Simulation summary

Task: estimate the DFT-HSE06 result for Y<sub>3</sub>Bi<sub>2</sub>As [P-3m1, no. 164].
Answer: computed E<sub>g</sub> 0.00 eV

Q: What does DFT-HSE06 give for Na2Ti2As2O [I4/mmm]?
A: The computed E<sub>g</sub> is 0.29 eV.

Q: What does DFT-HSE06 give for ordered Sr<sub>0.5</sub>Ca<sub>0.5</sub>MnO<sub>3</sub> [I-42m, no. 121]?
A: The computed E<sub>g</sub> is 2.13 eV.

Task: estimate the DFT-HSE06 result for ordered LiGaSe<sub>1.5</sub>S<sub>0.5</sub> [C2, no. 5].
Answer: computed E<sub>g</sub> 3.39 eV